First-principles data

DFT-r2SCAN gives PtGaCrO6 in P42nm an average phonon frequency ⟨ω⟩ of 411 cm-1, a θD (from mean phonon frequency) of 788 K, a largest gap in the phonon spectrum of 45 cm-1, a phonon zero-point energy EZP of 76.4 meV atom⁻¹ and a cv at 298 K of 0.388 J/g·K. DFT-r2SCAN predicts that Cr8GaZn3S16 in R3m (for T = 600 K) (remark: metallic, and in good metals electrons carry most of the heat; the lattice part leaves out scattering by electrons, so may be too high) has a lattice contribution to the thermal conductivity parallel to a of 8.0 W/mK, a lattice thermal conductivity along the b axis of 8.0 W/mK and a c-axis lattice thermal conductivity of 8.6 W/mK. r2SCAN+U gives FeCaO2 in P-421m (for T = 600 K) a 50% thermal conductivity accumulation frequency of 79 cm-1 and a 90% thermal conductivity accumulation frequency of 274 cm-1. DFT-r2SCAN predicts that kotoite-type Cd3B2O6 (for T = 600 K) has a κL along a in a single 100 nm grain of 1.7 W/mK, a b-axis κph within one 100 nm crystallite of 1.7 W/mK and a lattice thermal conductivity along the c axis within a single 100 nm grain of 1.4 W/mK.